DFT results

| Formula | Symmetry | Case | Theory | Remark | Result |
|---|---|---|---|---|---|
| AgCu6 | Immm | (010) surface, 3.5 Å film | r2SCAN meta-GGA | doubtful | density of states within about 0.2 eV of the Fermi energy 0.354 states/eV per atom |
| Zn2Ag8Sc(110) | C2/m, #12 | film thickness 11.9 Å | r2SCAN+SOC | - | density of states within about 0.2 eV of the Fermi energy 0.406 states/eV per atom |
| zirconium sulfocarbide MAX phase | P6_3/mmc, #194 | - | DFT-LDA | - | density of states within about 0.2 eV of the Fermi energy 0.221 states/eV per atom |
| IrPt | - | (001) film, about 8 Å thick, with Co for the outermost Ir | HSE06 hybrid DFT | - | density of states within about 0.2 eV of the Fermi energy 0.487 states/eV per atom; spin polarisation near the Fermi level -5.87 %; largest atomic spin magnetic moment 2.621 μ_B |
| NiMgSi(010) | Pnma, #62 | film thickness 4.0 Å | HSE06 hybrid DFT | - | density of states within about 0.2 eV of the Fermi energy 0.361 states/eV per atom |
| In3PdSc4 | - | (110) thin film, about 9 Å thick, orientation given in the ordered crystal's axes, with thallium in place of the outermost indium | HSE12s | - | density of states within about 0.2 eV of the Fermi energy 0.569 states/eV per atom |
| CuBaSi(11-20) | P-6m2, #187 | film thickness 8.2 Å | DFT (PBEsol) | - | density of states within about 0.2 eV of the Fermi energy 0.789 states/eV per atom |
| AgCaGe2(110) | Pnma, #62 | film thickness 9.2 Å | HISS | doubtful | density of states within about 0.2 eV of the Fermi energy 0.242 states/eV per atom |
| Rh4Ir | I4/m, #87 | - | DFT-LDA | - | density of states within about 0.2 eV of the Fermi energy 1.257 states/eV per atom |
| ordered W0.5Mo0.5Ge2(110) | P4/mmm, #123 | film thickness 11.7 Å | DFT-LDA | - | density of states within about 0.2 eV of the Fermi energy 0.649 states/eV per atom |
| AlRhRuNb | - | (110) thin film, with a thickness of about 8 Å | DFT-LDA | - | density of states within about 0.2 eV of the Fermi energy 0.620 states/eV per atom |
| Co3IrTe8 | C2/m, #12 | freestanding sheet, 2 layers thick | DFT (PBEsol) | - | density of states within about 0.2 eV of the Fermi energy 0.555 states/eV per atom |
| Sn2CuPdLa | P4/nmm, #129 | - | OFR2 | - | density of states within about 0.2 eV of the Fermi energy 0.438 states/eV per atom |
| AlPd2Sr2(100) | Fdd2, #43 | film thickness 7.7 Å | r2SCAN meta-GGA | - | density of states within about 0.2 eV of the Fermi energy 0.681 states/eV per atom |
| SnZnCa | F-43m, #216 | - | r2SCAN+D3(BJ)-ATM | - | density of states within about 0.2 eV of the Fermi energy 0.109 states/eV per atom |
| SnInCu2Pd2(100) | I4mm, #107 | film thickness 3.8 Å | r2SCAN meta-GGA | - | density of states within about 0.2 eV of the Fermi energy 0.407 states/eV per atom |
| ordered Ta0.8Nb0.2C | I4/m, #87 | - | r2SCAN+SOC | - | density of states within about 0.2 eV of the Fermi energy 0.310 states/eV per atom |
| PtZrSi(10-10) | P6_3mc, #186 | film thickness 3.6 Å | HSE06 hybrid DFT | - | density of states within about 0.2 eV of the Fermi energy 0.956 states/eV per atom |
| Hf4GaSnN2 | P-6m2 | (11-20) surface, 6.4 Å film | HSE12s | - | density of states within about 0.2 eV of the Fermi energy 0.424 states/eV per atom |
| CuRbFCl2 | I4/mcm, #140 | - | HSE12s | - | density of states within about 0.2 eV of the Fermi energy 0.161 states/eV per atom |
| Ca3Ag2 | P4/mbm | (101) surface, 11.4 Å film | DFT (PBEsol) | - | density of states within about 0.2 eV of the Fermi energy 0.710 states/eV per atom |
| BiSc2S(11-20) | R-3m, #166 | film thickness 5.7 Å | DFT (PBEsol) | - | density of states within about 0.2 eV of the Fermi energy 0.557 states/eV per atom |
| La3Au2Ag3 | P-62m | - | r2SCAN meta-GGA | - | density of states within about 0.2 eV of the Fermi energy 0.754 states/eV per atom |
| Al2IrLa(001) | Cmcm, #63 | film thickness 14.6 Å | EV93 | - | density of states within about 0.2 eV of the Fermi energy 0.639 states/eV per atom |
| Y2Ni2Cu3 | C2/m | - | HSE06 hybrid DFT | - | density of states within about 0.2 eV of the Fermi energy 0.416 states/eV per atom |
| AgAu3(11-20) | P-6m2, #187 | film thickness 4.3 Å | DFT-LDA | doubtful | density of states within about 0.2 eV of the Fermi energy 0.275 states/eV per atom |
| Sn2Ca | - | (10-10) thin film, ~12 Å thick, outermost Sn replaced by Ge | DFT-LDA | - | density of states within about 0.2 eV of the Fermi energy 0.588 states/eV per atom |
| ZrFe2Si2(100) | I4/mmm, #139 | film thickness 3.8 Å | r2SCAN meta-GGA | - | density of states within about 0.2 eV of the Fermi energy 0.576 states/eV per atom; spin polarisation near the Fermi level -6.20 %; largest atomic spin magnetic moment 2.175 μ_B |
| HfScP2 | I4_1/amd, #141 | - | DFT (PBEsol) | - | density of states within about 0.2 eV of the Fermi energy 0.328 states/eV per atom; Hill shear modulus 81.02 GPa; E_Hill 201.2 GPa; elastic stiffness coefficient c11 321.4 GPa; elastic stiffness coefficient c12 35.60 GPa; elastic stiffness coefficient c13 36.28 GPa |
| In8Sn3 | C2/m | (100) surface, 15.3 Å film | r2SCAN meta-GGA | doubtful: the cells may differ in a second way, such as a distortion that only some of them made, so their differences needn't come from the stated change | density of states within about 0.2 eV of the Fermi energy 0.378 states/eV per atom |
| Ag4Si(001) | P-42_1c, #114 | film thickness 8.6 Å | DFT (PBEsol) | - | density of states within about 0.2 eV of the Fermi energy 0.379 states/eV per atom |
| MoTa3 | - | (100) thin film, thickness ≈ 9 Å, indexed as {110} in the underlying cubic cell, W substituted for the outermost Mo | r2SCAN meta-GGA | - | density of states within about 0.2 eV of the Fermi energy 0.975 states/eV per atom |